Relaxed structures from a DFT study of the etch step *TaF2 + *F → TaF3(g) (the Ta is an adatom, and takes F from the terrace) on Ta(110) with 7.3 F per nm² on its terrace

They can include metastable forms and reference structures, such as a clean host or a free molecule. Learned potentials proposed many of the starting structures, and made any amorphous part.

A slab (F11Ta65), relaxed in r2SCAN+rVV10 with the first 32 atoms held:
76
Lattice="11.4097 0 0 -3.8032 10.7572 0 0 0 22.5" pbc="T T F"
Ta 0.951 1.345 6
Ta 3.803 1.345 6
Ta 6.656 1.345 6
Ta 9.508 1.345 6
Ta 0 4.034 6
Ta 2.852 4.034 6
Ta 5.705 4.034 6
Ta 8.557 4.034 6
Ta -0.951 6.723 6
Ta 1.902 6.723 6
Ta 4.754 6.723 6
Ta 7.606 6.723 6
Ta -1.902 9.412 6
Ta 0.951 9.412 6
Ta 3.803 9.412 6
Ta 6.656 9.412 6
Ta 0 0 8.329
Ta 2.852 0 8.329
Ta 5.705 0 8.329
Ta 8.557 0 8.329
Ta -0.951 2.689 8.329
Ta 1.902 2.689 8.329
Ta 4.754 2.689 8.329
Ta 7.606 2.689 8.329
Ta -1.902 5.379 8.329
Ta 0.951 5.379 8.329
Ta 3.803 5.379 8.329
Ta 6.656 5.379 8.329
Ta -2.852 8.068 8.329
Ta 0 8.068 8.329
Ta 2.852 8.068 8.329
Ta 5.705 8.068 8.329
Ta 0.939 1.345 10.648
Ta 6.641 1.357 10.641
Ta -0.054 4.019 10.608
Ta 2.822 4.029 10.621
Ta 5.664 4.033 10.62
Ta 1.902 6.727 10.577
Ta -1.882 9.424 10.61
Ta 3.825 9.441 10.61
Ta 3.789 1.352 10.652
Ta 9.488 1.356 10.66
Ta 8.521 4.041 10.658
Ta -0.958 6.734 10.714
Ta 4.767 6.719 10.691
Ta 7.593 6.73 10.7
Ta 0.975 9.422 10.654
Ta 6.672 9.413 10.652
Ta 0.896 5.319 12.771
Ta 2.934 8.077 12.782
Ta 8.549 0.006 12.939
Ta 1.831 2.684 12.92
Ta 4.677 2.713 12.915
Ta 7.55 2.69 12.947
Ta 10.423 2.711 12.929
Ta 6.513 5.352 12.933
Ta -2.704 8.138 12.881
Ta -3.748 10.707 12.931
Ta 1.996 10.741 12.927
Ta -0.981 10.754 12.901
Ta 3.74 5.289 13.045
Ta 9.452 5.317 12.992
Ta 5.782 8.111 12.995
Ta 0.121 8.134 13.115
F 0.338 1.698 14.317
F 3.218 1.694 14.281
F 8.967 1.726 14.32
F 6.008 1.763 14.329
F 7.854 4.385 14.349
F 0.487 10.089 14.323
F -2.305 6.814 14.447
F 6.15 9.905 14.365
F 6.331 6.765 14.508
Ta 1.929 6.632 14.83
F 3.563 5.525 15.179
F 0.313 7.735 15.23

A slab (F11Ta65), relaxed in r2SCAN+rVV10 with the first 32 atoms held:
76
Lattice="11.4097 0 0 -3.8032 10.7572 0 0 0 22.5" pbc="T T F"
Ta 0.951 1.345 6
Ta 3.803 1.345 6
Ta 6.656 1.345 6
Ta 9.508 1.345 6
Ta 0 4.034 6
Ta 2.852 4.034 6
Ta 5.705 4.034 6
Ta 8.557 4.034 6
Ta -0.951 6.723 6
Ta 1.902 6.723 6
Ta 4.754 6.723 6
Ta 7.606 6.723 6
Ta -1.902 9.412 6
Ta 0.951 9.412 6
Ta 3.803 9.412 6
Ta 6.656 9.412 6
Ta 0 0 8.329
Ta 2.852 0 8.329
Ta 5.705 0 8.329
Ta 8.557 0 8.329
Ta -0.951 2.689 8.329
Ta 1.902 2.689 8.329
Ta 4.754 2.689 8.329
Ta 7.606 2.689 8.329
Ta -1.902 5.379 8.329
Ta 0.951 5.379 8.329
Ta 3.803 5.379 8.329
Ta 6.656 5.379 8.329
Ta -2.852 8.068 8.329
Ta 0 8.068 8.329
Ta 2.852 8.068 8.329
Ta 5.705 8.068 8.329
Ta -0.035 4.022 10.61
Ta 2.84 4.036 10.64
Ta 5.675 4.054 10.636
Ta 1.9 6.724 10.581
Ta 4.748 6.734 10.64
Ta -1.902 9.413 10.642
Ta 3.802 9.451 10.61
Ta 0.943 1.344 10.651
Ta 3.787 1.351 10.663
Ta 6.631 1.366 10.653
Ta 9.481 1.363 10.663
Ta 8.529 4.051 10.654
Ta -0.946 6.728 10.689
Ta 7.594 6.737 10.662
Ta 0.947 9.405 10.69
Ta 6.654 9.42 10.651
Ta 0.949 5.323 12.787
Ta 2.905 8.089 12.786
Ta 8.515 0.027 12.926
Ta 1.824 2.681 12.921
Ta 4.675 2.742 12.921
Ta 7.545 2.733 12.946
Ta 10.419 2.721 12.925
Ta -1.872 5.33 12.95
Ta 6.581 5.435 12.919
Ta -2.847 8.1 12.917
Ta 5.687 8.144 12.92
Ta -3.739 10.712 12.922
Ta -0.978 10.741 12.917
Ta 1.957 10.746 12.949
Ta 3.824 5.364 13.051
Ta 0.03 8.045 13.155
F 0.322 1.693 14.316
F 3.219 1.721 14.283
F 8.952 1.737 14.309
F 6.01 1.811 14.334
F 7.903 4.489 14.334
F 7.058 7.15 14.282
F 6.119 9.889 14.317
F -1.775 6.951 14.364
F 0.464 10.118 14.365
Ta 2 6.656 14.856
F 3.601 5.518 15.21
F 0.431 7.762 15.308

A slab (F11Ta65), relaxed in r2SCAN+rVV10 with the first 32 atoms held:
76
Lattice="11.4097 0 0 -3.8032 10.7572 0 0 0 22.5" pbc="T T F"
Ta 0.951 1.345 6
Ta 3.803 1.345 6
Ta 6.656 1.345 6
Ta 9.508 1.345 6
Ta 0 4.034 6
Ta 2.852 4.034 6
Ta 5.705 4.034 6
Ta 8.557 4.034 6
Ta -0.951 6.723 6
Ta 1.902 6.723 6
Ta 4.754 6.723 6
Ta 7.606 6.723 6
Ta -1.902 9.412 6
Ta 0.951 9.412 6
Ta 3.803 9.412 6
Ta 6.656 9.412 6
Ta 0 0 8.329
Ta 2.852 0 8.329
Ta 5.705 0 8.329
Ta 8.557 0 8.329
Ta -0.951 2.689 8.329
Ta 1.902 2.689 8.329
Ta 4.754 2.689 8.329
Ta 7.606 2.689 8.329
Ta -1.902 5.379 8.329
Ta 0.951 5.379 8.329
Ta 3.803 5.379 8.329
Ta 6.656 5.379 8.329
Ta -2.852 8.068 8.329
Ta 0 8.068 8.329
Ta 2.852 8.068 8.329
Ta 5.705 8.068 8.329
Ta -0.036 4.022 10.61
Ta 2.841 4.035 10.64
Ta 5.676 4.054 10.636
Ta 1.901 6.724 10.581
Ta 4.749 6.734 10.64
Ta -1.901 9.412 10.642
Ta 3.803 9.45 10.61
Ta 0.943 1.344 10.651
Ta 3.787 1.351 10.663
Ta 6.631 1.365 10.652
Ta 9.482 1.363 10.663
Ta 8.529 4.05 10.653
Ta -0.945 6.729 10.689
Ta 7.595 6.736 10.663
Ta 0.948 9.405 10.689
Ta 6.654 9.42 10.651
Ta 0.95 5.321 12.787
Ta 2.906 8.088 12.787
Ta 8.515 0.026 12.926
Ta 1.825 2.68 12.921
Ta 4.676 2.741 12.92
Ta 7.546 2.732 12.945
Ta 10.421 2.72 12.926
Ta -1.872 5.33 12.948
Ta 6.581 5.435 12.921
Ta -2.846 8.099 12.917
Ta 5.688 8.143 12.92
Ta -3.739 10.712 12.922
Ta -0.978 10.741 12.917
Ta 1.958 10.745 12.949
Ta 3.825 5.363 13.051
Ta 0.032 8.045 13.155
F 0.324 1.691 14.317
F 3.219 1.72 14.283
F 8.953 1.737 14.309
F 6.011 1.809 14.333
F 7.904 4.487 14.334
F 7.058 7.149 14.282
F 6.12 9.889 14.317
F -1.776 6.948 14.363
F 0.463 10.114 14.363
Ta 1.999 6.654 14.856
F 3.604 5.521 15.211
F 0.432 7.76 15.308

A slab (F8Ta64), relaxed in r2SCAN+rVV10 with the first 32 atoms held:
72
Lattice="11.4097 0 0 -3.8032 10.7572 0 0 0 22.5" pbc="T T F"
Ta 0.951 1.345 6
Ta 3.803 1.345 6
Ta 6.656 1.345 6
Ta 9.508 1.345 6
Ta 0 4.034 6
Ta 2.852 4.034 6
Ta 5.705 4.034 6
Ta 8.557 4.034 6
Ta -0.951 6.723 6
Ta 1.902 6.723 6
Ta 4.754 6.723 6
Ta 7.606 6.723 6
Ta -1.902 9.412 6
Ta 0.951 9.412 6
Ta 3.803 9.412 6
Ta 6.656 9.412 6
Ta 0 0 8.329
Ta 2.852 0 8.329
Ta 5.705 0 8.329
Ta 8.557 0 8.329
Ta -0.951 2.689 8.329
Ta 1.902 2.689 8.329
Ta 4.754 2.689 8.329
Ta 7.606 2.689 8.329
Ta -1.902 5.379 8.329
Ta 0.951 5.379 8.329
Ta 3.803 5.379 8.329
Ta 6.656 5.379 8.329
Ta -2.852 8.068 8.329
Ta 0 8.068 8.329
Ta 2.852 8.068 8.329
Ta 5.705 8.068 8.329
Ta -0.021 4.036 10.638
Ta 2.838 4.043 10.636
Ta 5.671 4.062 10.629
Ta 1.895 6.727 10.641
Ta 4.738 6.744 10.635
Ta -1.892 9.41 10.613
Ta 0.96 9.408 10.631
Ta 3.787 9.429 10.631
Ta 0.949 1.346 10.657
Ta 3.794 1.356 10.669
Ta 6.635 1.367 10.67
Ta 9.485 1.357 10.67
Ta 8.526 4.04 10.654
Ta -0.948 6.716 10.664
Ta 7.585 6.731 10.678
Ta 6.65 9.418 10.663
Ta 8.499 0.025 12.918
Ta 1.832 2.712 12.92
Ta 10.428 2.712 12.925
Ta 4.651 2.798 12.929
Ta 7.537 2.764 12.945
Ta -1.866 5.284 12.915
Ta 0.953 5.331 12.854
Ta 3.743 5.437 12.861
Ta 6.517 5.463 12.94
Ta 0.046 8.049 12.919
Ta -2.802 8.097 12.905
Ta 2.834 8.108 12.881
Ta 5.643 8.137 12.926
Ta -3.703 10.689 12.906
Ta -0.91 10.684 12.896
Ta 1.945 10.736 12.906
F 3.206 1.617 14.26
F 0.352 1.665 14.297
F 5.959 1.742 14.298
F 8.939 1.744 14.292
F 7.917 4.572 14.325
F -1.509 7.023 14.288
F 7.119 7.212 14.266
F 6.139 9.933 14.292

A slab (F8Ta64), relaxed in r2SCAN+rVV10 with the first 32 atoms held:
72
Lattice="11.4097 0 0 -3.8032 10.7572 0 0 0 22.5" pbc="T T F"
Ta 0.951 1.345 6
Ta 3.803 1.345 6
Ta 6.656 1.345 6
Ta 9.508 1.345 6
Ta 0 4.034 6
Ta 2.852 4.034 6
Ta 5.705 4.034 6
Ta 8.557 4.034 6
Ta -0.951 6.723 6
Ta 1.902 6.723 6
Ta 4.754 6.723 6
Ta 7.606 6.723 6
Ta -1.902 9.412 6
Ta 0.951 9.412 6
Ta 3.803 9.412 6
Ta 6.656 9.412 6
Ta 0 0 8.329
Ta 2.852 0 8.329
Ta 5.705 0 8.329
Ta 8.557 0 8.329
Ta -0.951 2.689 8.329
Ta 1.902 2.689 8.329
Ta 4.754 2.689 8.329
Ta 7.606 2.689 8.329
Ta -1.902 5.379 8.329
Ta 0.951 5.379 8.329
Ta 3.803 5.379 8.329
Ta 6.656 5.379 8.329
Ta -2.852 8.068 8.329
Ta 0 8.068 8.329
Ta 2.852 8.068 8.329
Ta 5.705 8.068 8.329
Ta 0.94 1.359 10.637
Ta -0.021 4.04 10.62
Ta 5.703 4.048 10.619
Ta 8.554 4.036 10.617
Ta -1.92 9.433 10.633
Ta 0.924 9.421 10.626
Ta 3.775 9.413 10.628
Ta 6.637 9.42 10.641
Ta 6.648 1.348 10.665
Ta 9.497 1.349 10.663
Ta 3.788 1.356 10.67
Ta 2.841 4.042 10.664
Ta -0.967 6.74 10.677
Ta 1.877 6.736 10.676
Ta 4.745 6.735 10.655
Ta 7.597 6.74 10.67
Ta 0.003 0.009 12.827
Ta 2.782 0.063 12.946
Ta -0.963 2.74 12.937
Ta 1.85 2.745 12.932
Ta 7.604 2.738 12.917
Ta 4.801 2.751 12.91
Ta -1.89 5.346 12.898
Ta 0.876 5.349 12.91
Ta 3.883 5.34 12.912
Ta 6.667 5.339 12.909
Ta 2.766 8.136 12.939
Ta 5.614 8.111 12.934
Ta -0.084 8.181 12.933
Ta 8.468 8.169 12.936
Ta 1.892 10.704 12.893
Ta 4.731 10.705 12.905
F 6.109 1.627 14.276
F 8.974 1.614 14.277
F 3.339 1.809 14.279
F 2.337 4.558 14.302
F 7.024 7.023 14.272
F -1.609 7.06 14.272
F 1.272 7.052 14.256
F 4.123 7.076 14.303

A slab (F8Ta64), relaxed in r2SCAN+rVV10 with the first 32 atoms held:
72
Lattice="11.4097 0 0 -3.8032 10.7572 0 0 0 22.5" pbc="T T F"
Ta 0.951 1.345 6
Ta 3.803 1.345 6
Ta 6.656 1.345 6
Ta 9.508 1.345 6
Ta 0 4.034 6
Ta 2.852 4.034 6
Ta 5.705 4.034 6
Ta 8.557 4.034 6
Ta -0.951 6.723 6
Ta 1.902 6.723 6
Ta 4.754 6.723 6
Ta 7.606 6.723 6
Ta -1.902 9.412 6
Ta 0.951 9.412 6
Ta 3.803 9.412 6
Ta 6.656 9.412 6
Ta 0 0 8.329
Ta 2.852 0 8.329
Ta 5.705 0 8.329
Ta 8.557 0 8.329
Ta -0.951 2.689 8.329
Ta 1.902 2.689 8.329
Ta 4.754 2.689 8.329
Ta 7.606 2.689 8.329
Ta -1.902 5.379 8.329
Ta 0.951 5.379 8.329
Ta 3.803 5.379 8.329
Ta 6.656 5.379 8.329
Ta -2.852 8.068 8.329
Ta 0 8.068 8.329
Ta 2.852 8.068 8.329
Ta 5.705 8.068 8.329
Ta 5.676 4.037 10.63
Ta 8.534 4.034 10.632
Ta -0.019 4.052 10.641
Ta 2.824 4.053 10.63
Ta -0.962 6.74 10.637
Ta -1.907 9.415 10.627
Ta 0.929 9.427 10.624
Ta 3.8 9.423 10.647
Ta 6.658 9.414 10.618
Ta 0.941 1.36 10.676
Ta 3.779 1.369 10.671
Ta 6.631 1.354 10.669
Ta 9.506 1.354 10.668
Ta 1.89 6.73 10.659
Ta 4.741 6.732 10.664
Ta 7.595 6.723 10.668
Ta 9.499 5.359 12.81
Ta 7.513 2.745 12.934
Ta 10.372 2.749 12.932
Ta 1.815 2.814 12.943
Ta 4.664 2.771 12.939
Ta 6.63 5.321 12.913
Ta 0.892 5.429 12.949
Ta 3.785 5.369 12.899
Ta -2.826 8.103 12.934
Ta -0.046 8.138 12.885
Ta 2.84 8.127 12.933
Ta 5.732 8.1 12.913
Ta -3.784 10.705 12.902
Ta -0.948 10.728 12.91
Ta 4.827 10.694 12.919
Ta 1.849 10.752 12.905
F 0.343 1.643 14.266
F 3.151 1.683 14.279
F 6.037 1.678 14.273
F 8.892 1.687 14.284
F 7.08 6.988 14.279
F 1.381 7.145 14.295
F 4.225 7.111 14.289
F 3.246 9.944 14.331

A slab (F11Ta65), relaxed in r2SCAN+rVV10 with the first 32 atoms held:
76
Lattice="11.4097 0 0 -3.8032 10.7572 0 0 0 22.5" pbc="T T F"
Ta 0.951 1.345 6
Ta 3.803 1.345 6
Ta 6.656 1.345 6
Ta 9.508 1.345 6
Ta 0 4.034 6
Ta 2.852 4.034 6
Ta 5.705 4.034 6
Ta 8.557 4.034 6
Ta -0.951 6.723 6
Ta 1.902 6.723 6
Ta 4.754 6.723 6
Ta 7.606 6.723 6
Ta -1.902 9.412 6
Ta 0.951 9.412 6
Ta 3.803 9.412 6
Ta 6.656 9.412 6
Ta 0 0 8.329
Ta 2.852 0 8.329
Ta 5.705 0 8.329
Ta 8.557 0 8.329
Ta -0.951 2.689 8.329
Ta 1.902 2.689 8.329
Ta 4.754 2.689 8.329
Ta 7.606 2.689 8.329
Ta -1.902 5.379 8.329
Ta 0.951 5.379 8.329
Ta 3.803 5.379 8.329
Ta 6.656 5.379 8.329
Ta -2.852 8.068 8.329
Ta 0 8.068 8.329
Ta 2.852 8.068 8.329
Ta 5.705 8.068 8.329
Ta 3.781 1.306 10.591
Ta 9.492 1.389 10.618
Ta -0.014 4.039 10.645
Ta 2.855 4.004 10.623
Ta 5.707 4.037 10.595
Ta 8.541 4.062 10.63
Ta 1.911 6.697 10.604
Ta 7.595 6.763 10.636
Ta 6.659 1.336 10.699
Ta 0.931 1.363 10.652
Ta -0.949 6.721 10.657
Ta 4.74 6.736 10.709
Ta -1.918 9.426 10.666
Ta 0.957 9.391 10.651
Ta 3.792 9.432 10.702
Ta 6.638 9.448 10.654
Ta 4.702 2.581 12.772
Ta 6.69 5.453 12.799
Ta 2.831 0.022 12.934
Ta 11.373 0.046 12.941
Ta 8.52 0.176 12.938
Ta 1.923 2.648 12.912
Ta 10.4 2.76 12.921
Ta 1.013 5.351 12.876
Ta 9.472 5.436 12.932
Ta 2.853 7.912 12.881
Ta 0.093 8.011 12.921
Ta 8.534 8.09 12.936
Ta 5.76 8.162 12.983
Ta 1.867 10.654 13
Ta 7.632 2.806 13.075
Ta 3.783 5.223 13.095
F 0.377 1.841 14.312
F -0.45 4.491 14.268
F -1.456 7.159 14.302
F 0.262 9.704 14.347
F -2.453 9.804 14.312
F 6.062 9.965 14.344
F 4.232 7.957 14.437
F 3.324 10.616 14.501
Ta 5.6 3.812 14.974
F 7.334 2.8 15.161
F 4.147 5.214 15.153
F 5.115 3.178 16.693

A slab (F11Ta65), relaxed in r2SCAN+rVV10 with the first 32 atoms held:
76
Lattice="11.4097 0 0 -3.8032 10.7572 0 0 0 22.5" pbc="T T F"
Ta 0.951 1.345 6
Ta 3.803 1.345 6
Ta 6.656 1.345 6
Ta 9.508 1.345 6
Ta 0 4.034 6
Ta 2.852 4.034 6
Ta 5.705 4.034 6
Ta 8.557 4.034 6
Ta -0.951 6.723 6
Ta 1.902 6.723 6
Ta 4.754 6.723 6
Ta 7.606 6.723 6
Ta -1.902 9.412 6
Ta 0.951 9.412 6
Ta 3.803 9.412 6
Ta 6.656 9.412 6
Ta 0 0 8.329
Ta 2.852 0 8.329
Ta 5.705 0 8.329
Ta 8.557 0 8.329
Ta -0.951 2.689 8.329
Ta 1.902 2.689 8.329
Ta 4.754 2.689 8.329
Ta 7.606 2.689 8.329
Ta -1.902 5.379 8.329
Ta 0.951 5.379 8.329
Ta 3.803 5.379 8.329
Ta 6.656 5.379 8.329
Ta -2.852 8.068 8.329
Ta 0 8.068 8.329
Ta 2.852 8.068 8.329
Ta 5.705 8.068 8.329
Ta 3.778 1.3 10.579
Ta 9.491 1.394 10.614
Ta -0.016 4.041 10.649
Ta 2.851 4.012 10.616
Ta 5.713 4.047 10.603
Ta 8.538 4.064 10.624
Ta 1.908 6.699 10.606
Ta 6.64 9.472 10.603
Ta 6.66 1.337 10.696
Ta 0.923 1.366 10.667
Ta -0.963 6.727 10.663
Ta 4.735 6.74 10.73
Ta 7.587 6.761 10.666
Ta -1.919 9.424 10.656
Ta 0.947 9.386 10.656
Ta 3.788 9.424 10.695
Ta 4.7 2.561 12.743
Ta 2.848 0.019 12.926
Ta 11.326 0.064 12.938
Ta 8.532 0.16 12.941
Ta 1.925 2.69 12.923
Ta 10.396 2.735 12.924
Ta 1.01 5.36 12.883
Ta 9.465 5.407 12.923
Ta 6.699 5.452 12.909
Ta 2.828 7.915 12.897
Ta 0.042 8.02 12.938
Ta 5.708 8.313 12.928
Ta 8.521 8.145 12.95
Ta 1.85 10.632 13.004
Ta 7.633 2.829 13.068
Ta 3.755 5.205 13.09
F 0.433 1.843 14.295
F -0.458 4.502 14.265
F -1.538 7.117 14.318
F 6.898 7.18 14.312
F -2.458 9.911 14.323
F 4.235 7.984 14.426
F 0.242 9.702 14.371
F 3.351 10.624 14.492
Ta 5.552 3.683 14.982
F 4.25 5.227 15.135
F 7.287 2.692 15.16
F 4.991 3.03 16.67

A slab (F11Ta65), relaxed in r2SCAN+rVV10 with the first 32 atoms held:
76
Lattice="11.4097 0 0 -3.8032 10.7572 0 0 0 22.5" pbc="T T F"
Ta 0.951 1.345 6
Ta 3.803 1.345 6
Ta 6.656 1.345 6
Ta 9.508 1.345 6
Ta 0 4.034 6
Ta 2.852 4.034 6
Ta 5.705 4.034 6
Ta 8.557 4.034 6
Ta -0.951 6.723 6
Ta 1.902 6.723 6
Ta 4.754 6.723 6
Ta 7.606 6.723 6
Ta -1.902 9.412 6
Ta 0.951 9.412 6
Ta 3.803 9.412 6
Ta 6.656 9.412 6
Ta 0 0 8.329
Ta 2.852 0 8.329
Ta 5.705 0 8.329
Ta 8.557 0 8.329
Ta -0.951 2.689 8.329
Ta 1.902 2.689 8.329
Ta 4.754 2.689 8.329
Ta 7.606 2.689 8.329
Ta -1.902 5.379 8.329
Ta 0.951 5.379 8.329
Ta 3.803 5.379 8.329
Ta 6.656 5.379 8.329
Ta -2.852 8.068 8.329
Ta 0 8.068 8.329
Ta 2.852 8.068 8.329
Ta 5.705 8.068 8.329
Ta 3.778 1.301 10.579
Ta 9.491 1.394 10.613
Ta -0.016 4.041 10.648
Ta 2.851 4.014 10.617
Ta 5.713 4.047 10.603
Ta 8.538 4.064 10.625
Ta 1.909 6.7 10.605
Ta 6.64 9.471 10.603
Ta 6.659 1.338 10.697
Ta 0.923 1.366 10.668
Ta -0.961 6.725 10.664
Ta 4.736 6.741 10.73
Ta 7.587 6.761 10.665
Ta -1.919 9.424 10.654
Ta 0.947 9.387 10.656
Ta 3.788 9.424 10.693
Ta 4.696 2.558 12.742
Ta 2.847 0.018 12.924
Ta 11.325 0.064 12.937
Ta 8.531 0.16 12.94
Ta 1.923 2.69 12.922
Ta 10.396 2.736 12.923
Ta 1.01 5.36 12.879
Ta 9.465 5.409 12.923
Ta 6.697 5.453 12.91
Ta 2.829 7.917 12.898
Ta 0.043 8.019 12.938
Ta 8.521 8.144 12.95
Ta 5.707 8.312 12.927
Ta 1.849 10.632 13.004
Ta 7.634 2.827 13.065
Ta 3.754 5.204 13.094
F 0.433 1.841 14.294
F -0.457 4.502 14.262
F -1.538 7.116 14.317
F 6.903 7.188 14.312
F -2.46 9.911 14.321
F 4.236 7.982 14.427
F 0.24 9.701 14.37
F 3.351 10.62 14.491
Ta 5.557 3.702 14.975
F 4.222 5.218 15.142
F 7.285 2.695 15.154
F 5.044 3.103 16.699
